First-principles data

MACE-MPA-0 (machine-learned potential) predicts that WNb$_6$ (space group #69) (+1.2% [100] uniaxial strain) has an energy relative to the unstrained cell of 1.701 meV/atom and a uniaxial stress, positive in tension of 2.534 GPa.